Formula  Symmetry  Method  Formation enthalpy [eV atom⁻¹]
VAs$_2$ (vanadium diarsenide)  #12  r2SCAN+rVV10  -0.5
Al$_2$Au$_2$Zr  #139  r²SCAN  -0.5
CuMoO$_3$  #1  r²SCAN  -1.6
ordered Sc$_3$In$_{0.5}$Ga$_{0.5}$B  #225  r²SCAN  -0.4
Bi$_2$NbO$_5$  #2  r2SCAN+rVV10  -2.0
AgBiSeTe  #62  r2SCAN+rVV10  -0.2
MgMnGe  P4/nmm  r²SCAN  -0.3
Ce$_2$Co$_3$N$_2$P$_2$  #63  r2SCAN+rVV10  -1.0
IrV$_3$  #225  r²SCAN  -0.5
Zr3TaMo2B2N4  Amm2  r²SCAN  -1.3
BeHgO$_2$  #199  r2SCAN+rVV10  -1.5
CuGaSi$_2$  #65  r²SCAN  0.0
F$_6$FeMn  #147  r2SCAN+U  -2.7
Au$_2$TcTl$_5$  #12  r²SCAN  0.0
HfMgMn$_2$  #143  r²SCAN  -0.1
Sb$_2$Se$_5$W  #1  r2SCAN+rVV10  -0.4